HSE06 on r2SCAN+rVV10 geometries gives wurtzite AlN with Zr on 18.8% of the cation sites and compensating vacancies on 6.25% of the cation sites (stress-free, one quasi-random Al36Zr9N48 cell, uniform polarization reversal through the layered hexagonal structure) a calculated energy band gap (at the transition state) of 2.86 eV.
r2SCAN+rVV10 gives layered hexagonal GaN alloyed with Ca and Si (16.7% and 16.7% of the cation sublattice, respectively), flat layers imposed (stress-free, one quasi-random Ga32Ca8Si8N48 cell) (remark: the same calculation in HSE06 missed its lab check) a calculated energy band gap (counting any defect levels) of 1.38 eV.